First-principles data

## Cu(100), with half a layer of Cl in fourfold hollows (c(2×2)), recoil ejection of CuCl from the surface, whole CuCl group kicked away from the surface along its normal, ligands shared with neighbours included, 8 Cu-Cu, 1 Cu-Cl and 3 Cl-Cu surface bonds, Cu 1.66 Å below the topmost atom, 1.01 nm² slab cell at 0 K
r2SCAN molecular dynamics results
remark: this method missed its lab check on differences between elements' cohesive energies; it probably has to squeeze past another atom; the threshold for a recoil of one of its atoms alone could be quite different
recoil energy threshold: 6.06 eV
recoil-threshold to frozen-atom-removal energy ratio: 1.33

## the reaction SiH2I2* → SiH2I* + I* on Si-terminated tetragonal WSi2(112) precovered with 6.4 Br per nm², 1.24 nm² cell
rev-vdW-DF2 results
remark: not checked against measurements; the surface itself rearranges; the layer rearranges into a higher form than its reference, and a lower one may exist; the layer has a lower arrangement that the search missed
ΔE_rxn (species adsorbed separately): 0.36 eV

## (110) surface of molybdenum with a 2×1 superstructure of oxygen in threefold hollows at half-monolayer coverage, O atom (in C4H9O; bonded to C, and to 2 Mo of the surface) of reacted Hf(OtBu)4 (split into C12H27HfO3 (on O) and C4H9O (on Mo)), θ = 0.55 nm⁻²
RPBE ΔSCF on r2SCAN+rVV10 geometries results
remark: not checked against measurements; other products may be lower
core-level O 1s binding-energy shift (relative to O bonded to C and Hf in gaseous Hf(OtBu)4, after adding the adsorbate-free surface's work function): -0.37 eV

## glassy CaMgSi2O6, one Ar atom, energetically preferred site in one glass model, centered 1.71 Å from the nearest atom of the unperturbed network, closest approach Ar–O at 2.68 Å, guest at rest
r2SCAN+rVV10 results
remark: a learned potential made the glass; bonds of the glass change
net atomic charge on Ar (Bader): -0.02 e
maximum atomic displacement of the glass: 2.11 angstrom
ΔE_strain of the amorphous host: 0.48 eV
strain energy remaining after removal of the gas: 0.04 eV

## 4H-SiC (space group P63mc), C on Si's site next to a vacancy of Si, on the hexagonal site of Si and the quasi-cubic site of Si, net spin 2 μB at charge 0 and 3 μB at charge -1, in a metastable form at charge 0
DFT-HSE06 results
remark: may be a broken-symmetry spin state; the spin is unsure
ΔQ (0/-1): 0.65 amu^½ Å
max. atomic displacement, 0/-1: 0.07 angstrom

## amorphous gallium-zinc oxide (2:1 Ga:Zn), Zn atom (bonded to 4 O; 2.54 Å from the defect) at interstitial H (charge +1; as a hydroxyl; nearest metals Zn at 2.4 Å, Zn at 2.5 Å, Ga at 2.6 Å, Zn at 2.7 Å and Ga at 3.0 Å)
DFT-r2SCAN results
remark: such values missed their lab check; a learned potential made the glass; includes a lasting rearrangement of the glass
nuclear quadrupole coupling constant C_Q of ⁶⁷Zn: 16.1 MHz
quadrupolar asymmetry parameter ηQ: 0.59

## the aqueous oxidation of the Si-H bond of SiH-H on an edge of a ten-atom cage cut from silicon and capped with H, as on a (100) face (a cluster model of silicon) by H2O2 with HCl, 3 further explicit waters, etchant at 1 mol/L, its parts already together, one-step oxidation
ωB97M-V/SMD//B3LYP-D4 results
remark: this method missed its lab check; probably too high, as this functional overestimates saddles with a long O-O bond
activation free energy at 25 °C (largest rise from the reactants or any earlier minimum): 140.4 kJ/mol
base-10 logarithm of the per-bond Eyring rate in s⁻¹ at 25 °C and a pre-associated etchant concentration of 1 mol L⁻¹: -11.8

## AlH(CH3)2* dissociation into Al(CH3)2* and H* on Al-terminated Al3Ti(110) with 6.4 preadsorbed I atoms per nm², periodic surface cell of 1.4 square nanometres
harmonic transition-state theory on rev-vdW-DF2 results
remark: this method missed its lab check on clean surfaces' barriers; the layer has a lower arrangement that the search missed; the barrier may be far too high, as the path may not begin at the reactant's lowest pose; counts from the reactant's rearranged layer; the top may be too high, as its layer is in a higher form than the reactant's; any barrier to entering the layer is left out
log10 of the reactive uptake coefficient at 300 °C, excluding site blocking by the layer: -0.6

## adsorbed Rh(acac)(CO)2 → adsorbed Rh(CO)2 + adsorbed acac on Rh(111) pre-covered by CH3 at 6.4 nm⁻², 1.57 nm² cell, acac: acetylacetonate
harmonic transition-state theory on rev-vdW-DF2 results
remark: this method missed its lab check on clean surfaces' barriers; any barrier to entering the layer is left out; DFT didn't follow the whole path; may be too fast, as any rise to the separated fragments isn't counted
log10 of the reactive uptake coefficient at 300 °C, excluding site blocking by the layer: -10.4

## bare wurtzite ZnO(10-10), surface O atom (bonded to 3 Zn, and to Hf of the adsorbate; 0.2 Å below the adsorbate-free surface's top heavy atom; one of 2 alike) beside intact adsorbed HfCl4, coverage 0.75 per nm²
r2SCAN ΔSCF on r2SCAN+rVV10 geometries results
remark: its lab check passed, but had no case like this
BE(O 1s) relative to E_vac of the surface prior to adsorption (single-line experimental calibration): 535.83 eV
O 1s core-level shift with respect to the substrate line: 0.37 eV
ΔBE_initial(O 1s) vs. substrate peak: 0.28 eV
final-state relaxation term in BE(O 1s) − BE(substrate O 1s): 0.09 eV

## TS2 for cleavage of the Y–O bond of the Y2O3 model cluster YF2(H2O)-OY(OH)2(H2O) by H3PO4 in water, 3 further explicit waters, etchant at 1 mol/L, a path on which the metal first binds the new group; at this point: Y-O forms
B3LYP-D4/C-PCM results
Y–O_LG distance (LG: leaving group): 2.288 angstrom
imaginary-mode frequency νi (magnitude): 94 cm^-1
length of the forming Y–O bond: 3.003 angstrom
angle of the bond being formed to the leaving-group bond: 82 °

## wurtzite AlN (space group P63mc), Fe on Al's site, charge +2, 3 unpaired electrons, no free-carrier scattering, 1e20 defects/cm³, averaged over directions
r2SCAN + T-matrix and Boltzmann transport results
remark: this method missed its lab check on dopants that give free carriers; the defect's scattering is probably a little low; leaves out scattering by the defect's spin or reorientation; rough, as its electronic state depends on the k-points; the force constants are rough
LTC at 300 K with the defect modelled solely by changes in interatomic force constants: 140 W m⁻¹ K⁻¹

## ZB AlN containing 8.33% magnesium and 8.33% germanium (cation basis), relaxed lattice parameters and positions (zero stress), one Al40Mg4Ge4N48 SQS, no configurational averaging
r2SCAN+rVV10 results
remark: the same calculation in HSE06 missed its lab check
computed energy gap (counting any defect levels): 2.95 eV

## hydroxylated anatase TiO2(001), with 4.7 terminal OH per nm², N atom (bonded to N and C) of intact adsorbed benzotriazole, coverage 0.78 per nm²
PBEsol ΔSCF on r2SCAN+rVV10 geometries results
remark: not checked against measurements; the real surface's full reconstruction is left out
core-level N 1s binding-energy shift (relative to N bonded to N and C in gaseous benzotriazole): 0.05 eV

## O_i near the a-HfO2/a-InGa3Zn2O8 interface, interface 2, depth 3.4 Å into a-HfO2, CN(Hf) = 2 and CN(O) = 1 for charge +2, CN(Hf) = 3 for charge -2
DFT-HSE06 results
remark: one site in one model; shallow levels aren't counted; includes a wider rearrangement of the stack; the defect moves or rebonds away from this site; its depth differs with its charge
equilibrium charge state for EF = E_VBM of a-InGa3Zn2O8: 2 e
q at EF = E_CBM of amorphous InGa3Zn2O8: -2 e

## reaction Ru(C2H5)Cp(CO)2* → Ru(C2H5)(CO)2* + (Cp)* on Ru(10-11)
r2SCAN+rVV10//rev-vdW-DF2 results
remark: the same calculation in rev-vdW-DF2 missed its lab check; DFT didn't follow the whole path
activation energy from the adsorbed reactant: 0.27 eV
transition-state energy referenced to the vapor-phase reactant: -3.88 eV

## interstitial H atom near the interface of HfO2 with GaAs(110), 5.4 Å into the amorphous HfO2 from interface 1, the upper (110) face of GaAs against HfO2, bonded to 1 O at charge +1, bonded to 2 Hf at charge -1, Fermi level at the VBM of GaAs, against H2 molecules
DFT-r2SCAN results
remark: one site in one model; the H stays a proton, with its electrons on the stack's own atoms; not checked against measurements
formation energy, charge state 0: 2.07 eV

## Al(C2H5)Cp adsorbed on Al-terminated Ni2Al3(10-11)
optB88-vdW//rev-vdW-DF2 results
remark: the same calculation in rev-vdW-DF2 missed its lab check; an adsorbate's ring lies on the surface, and has nearly left its metal
formation energy relative to Al(s), CH4(g) and H2(g): 5.40 eV

## glassy GeSe2, one H2O molecule, at the bottleneck in one periodic cell, closest contact 2.55 Å between H of the gas and Se of the glass, opening centred 2.38 Å from the nearest atom of the undisturbed structure
r2SCAN+rVV10 results
remark: a learned potential made the glass
hop length: 3.5 angstrom
maximum net displacement of a glass atom in the jump over the barrier: 1.1 angstrom
energy barrier for that single jump from its higher-energy side at coarser settings: 0.05 eV
diffusion barrier of that individual hop from its more stable site, with coarser settings: 0.49 eV

## F at the coincidence interface of Ir(111) with N-terminated WC-type TaN(0001), one solute atom per 1.02 nm², matched at 16:13 surface cells, rotated by 13.9°, TaN strained by 2.7% and 2.7%
DFT-PBEsol results
remark: the same calculation in r2SCAN missed its lab check; an idealized interface, with no sites tried inside the TaN; the fracture surfaces are metastable
Rice-Wang strengthening energy per solute atom (positive = strengthening, negative = embrittling), solute remaining on the Ir surface: -1.29 eV

## bare RuO2(110), ordered monolayer of the alcohol C12H26O (R-OH → RO* + H*, R = dodecyl, H* on a surface anion), 5.1 molecules per nm², 2 per cell
r2SCAN+rVV10 on rev-vdW-DF2 geometries results
remark: not checked against measurements; r2SCAN+rVV10's magnetism here may be an artefact
φ (uncoated substrate): 5.61 eV

## amorphous In-Ga-Zn oxide (In:Ga:Zn = 2:1:1), O atom (bonded to 1 In, 1 Ga and 2 Zn; 2.40 Å from the defect) at an O vacancy holding one H (charge -1; as H on metal; the missing O was bonded to 1 Ga and 2 Zn; nearest metals Zn at 1.6 Å, Ga at 1.6 Å, Zn at 2.6 Å, Zn at 2.7 Å and Zn at 3.4 Å)
DFT-r2SCAN results
remark: such values missed their lab check; a learned potential made the glass; it may ionize in a larger cell; metals trap two of the electrons, and in HSE06 such forms are almost never as stable as charge +1
electric quadrupole coupling constant C_Q of the O-17 nucleus: -2.68 MHz
quadrupolar asymmetry parameter ηQ: 0.64

## O vacancy plus Cl close to the interface between Al2SiO5 and the (0001) face of GaN, depth 0.8 Å in a-Al2SiO5 from interface 1 with the Ga face (0001) of GaN
HISS results
remark: one site in one model; shallow levels aren't counted
stable charge state q for EF anywhere in the GaN band gap: 1 e

## the reaction CH3Cl* → CH3* + Cl* on Al-terminated D023-ZrAl3(110)
rev-vdW-DF2 results
remark: this method missed its lab check
activation energy from the adsorbed reactant: 0.39 eV
transition-state energy referenced to the vapor-phase reactant: 0.02 eV